First-principles data

According to ωB97M-V/SMD//B3LYP-D4 with no outer waters, the [Bi(CH$_{3}$N$_{5}$)$_{2}$(OH)$_{2}$(H$_{2}$O)]⁺ cation in water (roughly square pyramidal, singlet, ligand bound by 2 ring N, protonated at ring N ×2; ligand, in any protonation state: 5-aminotetrazolate) has an IAO charge on Bi of 1.70 e, a mean intrinsic atomic orbital charge per 5-aminotetrazolate ligand of 0.16 e, a mean IAO charge of the hydroxo ligands of -0.53 e, an IAO charge on the water ligand of 0.04 e and a q$_{IAO}$(most positive H) of 0.418 e.